Calculated properties

monoclinic tungsten(IV) oxide (WO2) (P21/c)
functional: rVV10
density of states within about 0.4 eV of the Fermi level: 0.201 states/eV per atom

MoWSe4, sheet
functional: PBE
formation energy: -0.6 eV per atom

tetragonal AgMn6N2Zn (P4/mmm), uniaxially strained by +2% along [110]
functional: SevenNet-0 (machine-learned potential)
energy relative to the unstrained cell: 1.276 meV/atom
uniaxial stress, positive in tension: 1.692 GPa

spinel zinc indate, biaxially strained by -1% in the (001) plane
functional: HSE06@PBE
calculated band gap: 2.7 eV

orthorhombic AsBInP (Pmm2)
functional: PBEsol
remark: without LO-TO splitting
highest zone-center phonon: 602 cm⁻¹

S2Sb2SnTe2, nanosheet, +4% in-plane biaxial strain
functional: PBE
remark: doubtful: the gap is so narrow that the bands may be inverted
electron effective mass: 0.22 electron masses

trigonal ReS3SeTi (P3m1)
functional: LDA
remark: doubtful
volume: 17 Å³ per atom

rhombohedral B2NP (R3m), biaxially strained by +1.5% in the (0001) plane
functional: RPBE
energy relative to the unstrained cell: 5.989 meV/atom
mean in-plane stress, positive in tension: 7.027 GPa